rev-vdW-DF2 predicts that P replacing Se (site 2 of 6) in HfPt3Se6Te2 [#156] (site fraction 1/18) has a density of states within about 0.4 eV of the Fermi level of 0.304 states/eV per atom.